DFT results

* ZB InP, O–H defect pair (O_P–Hᵢ), charge +1, spin 1/2, about C3v symmetry, nucleus: In with 1 O at 2.39 Å, 3 P at 2.52 to 2.55 Å and 1 H at 2.70 Å, 2.7 Å from the atom with the most spin, mean of 3 alike: r2SCAN on HSE06 geometries (remark: this charge is never the stable one; the isotropic part lacks core polarization; in a test radical the isotropic part was over 25% off the all-electron value) ¹¹⁵In isotropic hyperfine constant 41.0 MHz, ¹¹⁵In anisotropic HF coupling A_aniso (A∥ = A_iso + 2A_aniso) 10.0 MHz